First-principles data

Compound; Case; Method; Remark; Core-level Zn 2p3/2 binding-energy shift (relative to the substrate's own line) [eV]
hydroxylated wurtzite ZnO(0001), with 5.6 bridging OH per nm²; "surface Zn atom (bonded to 4 O; 1.2 Å below the adsorbate-free surface's top heavy atom; one of 4 alike) beside reacted SiMe3Cl (split into C3H9Si (on O) and Cl (on Zn)), coverage 0.92 per nm²"; PBEsol ΔSCF on r2SCAN+rVV10 geometries; "its lab check passed, but had no case like this; the slab has an unscreened polarization field; the slab's own field lowers the top's lines by roughly 0.2 eV against the substrate's; other products may be lower"; 0.33